{"formula": "Σ7(321)[-111] symmetric tilt GB of CsCl-type NiAl with Cl replacing Ni", "case": "1.09 at/nm² of solute", "xc": "DFT-PBEsol", "remark": "not checked against measurements", "energy of segregation from the same kind of site in bulk NiAl to the most stable site (negative if bound) [eV]": -1.19}